## CO2 [R-3c]
r2SCAN+rVV10 results
magnetic moment per atom: 0.00 μB/atom

## ordered ZnSe0.8S0.2 [I-4]
r²SCAN results
B0: 68 GPa

## Na4Sn2Si3O12 [R-3c]
r²SCAN results
calculated band gap: 4.11 eV

## Ti6GaSi [P-6m2], (0001)-oriented surface
r²SCAN results
surface energy: 2.11 J/m²

## GaTe [I4/mmm]
GGA-PBEsol results
density ρ: 6.72 g/cm³
energy relative to competing phases: 128 meV/atom
N(EF): 0.33 per eV per atom
measured: GaTe (monoclinic, C2/m): density 5.44 g/cm³

## AgCd2GaS4 [I-42m]
r²SCAN results
rigidity modulus: 19 GPa
Young's modulus E: 51 GPa

## InSnTe2 [R-3m]
r2SCAN+rVV10 results
B0: 48 GPa

## ZnSO4 [I-4], (112) surface
r²SCAN results
surface energy: 0.52 J/m²

## Nb5Ge [Cmmm], (110)-oriented surface
r²SCAN results
vacuum work function: 4.28 eV

## Ag2VO2(AsO4) [P-1], (001)-oriented surface
r²SCAN results
surface energy: 0.45 J/m²

## La2Pt4B [C2/m], (20-3)-oriented surface
r²SCAN results
surface energy: 0.99 J/m²

## YBiO4 [P2/c]
r²SCAN results
rigidity modulus: 43 GPa
Young's modulus E: 116 GPa

## Ag2HgSnTeS3 [Cm], (11-1) surface
r2SCAN+rVV10 results
remark: perhaps lowered by a distortion
surface energy: 0.43 J/m²

## CuAlSnSe4 [I-4], (123)-oriented surface
r²SCAN results
remark: may be polar
surface energy: 0.52 J/m²

## arsenopyrite-type RuSbTe [P21/c]
HSE06 results
calculated band gap: 1.49 eV
measured: band gap 0.5 eV (thermal gap, from data above 500 K, resistivity vs temperature)

## PbMg2F6 [P-31m]
r2SCAN+rVV10 results
rigidity modulus: 31 GPa
Young's modulus E: 81 GPa

## La2Co [C2/m], F_i center
r2SCAN+rVV10 results
partial atomic volume of a single added F atom: -1.2 Å3
change in total magnetic moment of the cell on adding one F atom: 0.00 Bohr magnetons

## TmPt3Si2 [C2/m], (001)-oriented surface
r²SCAN results
surface energy: 1.56 J/m²

## Cd2ZnS3 [Cmc21]
HSE06 results
calculated direct gap Eg^dir: 2.54 eV

## Mg2IrCu3 [R-3m]
GGA-PBEsol results
magnetic moment per atom: 0.00 μB/atom

## Zn35CrO36 [P3m1]
r²SCAN results
formation energy per atom: -1.63 eV atom⁻¹

## α-Zr [P63/mmc], (11-20) surface
r2SCAN+rVV10 results
surface energy: 1.96 J/m²
measured: Zr (α (hcp), P63/mmc): mean surface energy 1.9 J/m²

## Ba2Ta2O7 [Cmcm]
r²SCAN results
B0: 109 GPa

## MgZrO3 [R3c], interstitial Br
the study of a defect (r2SCAN, against HSE06's band edges) results
ΔHf of the defect at EF = E_VBM + Eg/2 in its most favorable growth limit: 6.82 eV
midgap interstitial formation energy E_form relative to the elemental phase: 5.74 eV